{"formula": "PtNiGe2", "case": "(010)-oriented film, film thickness ~11 Å, plane indexed on the ordered lattice, Si replacing the outermost Ge atoms", "xc": "DFT-PBEsol", "calculated E_gap [eV]": 0.0}
{"formula": "Ru3RhCo2Al6", "sg": "Cmmm", "xc": "DFT (LDA)", "calculated E_gap [eV]": 0.0}